Calculated properties

* anti-ThCr2Si2-type La2BiO2, Se-for-O substitution (SeO), 1/10 substitution: r2SCAN (remark: doubtful) ΔE_sub 5.34 eV
* vacancy-ordered double perovskite Rb2HfCl6 in Fm-3m, Ta substituting for Hf, 1 in 4: PBEsol ΔE_sub 3.21 eV
* Pt4SSe5Te2 in P3m1, Cl-for-Se substitution (ClSe) (site 1 of 5), 1/15 substitution: PET-OMat-S (machine-learned potential) (remark: doubtful: it includes the strain energy of another functional's geometry) ΔE_sub 0.25 eV
* MnFe2Ge3 in Cmmm, In-for-Ge substitution (InGe) (site 2 of 2), 1/18 substitution: LDA (remark: doubtful: it includes the strain energy of another functional's geometry) ΔE_sub 0.74 eV
* Sc2BiS in R-3m, Se substituting for S, 1 in 7: PET-MAD-S 1.6 (machine-learned potential) ΔE_sub 0.53 eV
* AuCuTeSe3 in P21/m, Bi-for-Te substitution (BiTe), 1/8 substitution: HSE06 (remark: doubtful: it includes the strain energy of another functional's geometry) ΔE_sub 1.01 eV
* MgIn2SnAs4 in I-42m, Ge-for-In substitution (GeIn), 1/10 substitution: MACE-MPA-0 (machine-learned potential) ΔE_sub 0.78 eV
* W4Mo5 in I4/mmm, Cr-for-W substitution (CrW), 1/12 substitution: HSE06 ΔE_sub 1.41 eV
* In2GaAs2Sb in I-4m2, Pb-for-In substitution (PbIn), 1/10 substitution: HSE06 (remark: doubtful: it includes the strain energy of another functional's geometry) ΔE_sub 1.43 eV
* CdSnPSb in I212121, Fe-for-Sn substitution (FeSn), 1/8 substitution: r2SCAN+rVV10 (remark: doubtful: it includes the strain energy of another functional's geometry) ΔE_sub 1.15 eV
* TaNb6Ru7 in P-1, W substituting for Nb (8-fold site), 1 in 12: PBEsol ΔE_sub 1.01 eV
* beta-bismuth orthotantalate, Rh-for-Ta substitution (RhTa) (site 1 of 2), 1/4 substitution: HSE06 (remark: doubtful: it includes the strain energy of another functional's geometry) ΔE_sub 9.53 eV
* CsTi5Se8 in C2/m, As-for-Se substitution (AsSe) (site 3 of 4), 1/16 substitution: PBEsol ΔE_sub 1.30 eV
* Mg2HgSe3 in Cc, Cd substituting for Hg, 1 in 6: TM (remark: doubtful: it includes the strain energy of another functional's geometry) ΔE_sub -0.83 eV
* Zr8Al4CN3 in P-3m1, F-for-N substitution (FN) (site 2 of 2), 1/9 substitution: SevenNet-0 (machine-learned potential) ΔE_sub 0.74 eV
* CdZnO2 in Cmmm, Sb-for-Cd substitution (SbCd), 1/8 substitution: r2SCAN+SOC ΔE_sub 0.82 eV
* LaCu2Sb2S2O4 in Fmmm, Zn substituting for Cu, 1 in 6: r2SCAN (remark: doubtful: it includes the strain energy of another functional's geometry) ΔE_sub -1.03 eV
* Nb2Tl5S4Cl9 in Immm, Sn-for-Tl substitution (SnTl) (6-fold site), 1/10 substitution: PBEsol ΔE_sub 1.30 eV
* Sr2Pt4Zn3Ga in C222, Co-for-Pt substitution (CoPt) (site 1 of 3), 1/12 substitution: r2SCAN ΔE_sub 2.35 eV
* pentatitanium trisilicide (Ti5Si3) in P63/mcm, Re-for-Si substitution (ReSi), 1/12 substitution: PET-OMat-S (machine-learned potential) ΔE_sub 2.25 eV
* Mg2Ni3O8 in C2/m, Cl-for-O substitution (ClO) (next to 1 Mg and 2 Ni), 1/16 substitution: PBEsol (remark: doubtful) ΔE_sub 1.19 eV
* CuAlSeTe in Cc, S-for-Te substitution (STe), 1/10 substitution: PET-OMAD-S (machine-learned potential) ΔE_sub -0.93 eV
* Ti6RhCu in Fmmm, Ag-for-Cu substitution (AgCu), 1/4 substitution: PBEsol ΔE_sub 0.42 eV
* YPt6Ga in P4/mmm, Li substituting for Ga, 1 in 4: PBEsol ΔE_sub 0.45 eV
* Pb4Sn3Se2Te5 in Cm, Sb-for-Pb substitution (SbPb) (site 4 of 4), 1/12 substitution: PBEsol ΔE_sub 1.10 eV
* Ca5Hg3 in Fmmm, Ga substituting for Hg (9-fold site), 1 in 12: HSE06 (remark: doubtful: it includes the strain energy of another functional's geometry) ΔE_sub 0.31 eV
* Hf2Ni12Si7 in P-3, As-for-Si substitution (AsSi) (6-fold site), 1/14 substitution: MS-B86bl (remark: doubtful: it includes the strain energy of another functional's geometry) ΔE_sub 0.31 eV
* Sr2AuIn6 in P-3m1, Ag-for-In substitution (AgIn), 1/36 substitution: r2SCAN+rVV10 (remark: doubtful: the k-mesh, or the interpolation on it, may be too coarse) ΔE_sub 0.43 eV
* YbMgSn in P31m, In-for-Sn substitution (InSn) (next to 3 Mg and 6 Yb), 1/9 substitution: r2SCAN+D3(BJ) (remark: doubtful: it includes the strain energy of another functional's geometry) ΔE_sub 1.03 eV
* TiWCo3Al3 in P-4m2, Hf substituting for W, 1 in 4: HSE06 (remark: doubtful: it includes the strain energy of another functional's geometry) ΔE_sub -0.49 eV
* RbUO3 in Pm-3m, Na-for-Rb substitution (NaRb), 1/8 substitution: r2SCAN ΔE_sub 0.57 eV
* Ti2NiB2 in P4/mbm, Cu-for-Ni substitution (CuNi), 1/8 substitution: PBEsol ΔE_sub 0.89 eV